First-principles data

Calculations on Fe2CaSrAs3P [Pm] with r2SCAN yield a site magnetic moment (max.) of 2.75 Bohr magnetons, a μ0M of 0.00 T, a magnitude of the spin polarization at the Fermi level of 0.00 % and an energy of the lowest non-ferromagnetic order relative to the ferromagnetic state of -288 meV per magnetic atom. With r2SCAN, we obtain for the Mn-Fe-Co-Ga compound Mn2Fe3Co7Ga2 [R-3m] a shear modulus of 113 GPa and an elastic modulus (E) of 284 GPa. Calculations on scandium indium selenide (ScIn3Se6) [P21/m] with r2SCAN+rVV10 yield a volume per atom of 26.4 Å³/atom. Calculations on FrFe2Cl7 [Aea2] with r2SCAN+U yield a density of 3.07 g cm⁻³ and an energy relative to the most stable decomposition products of 23 meV/atom.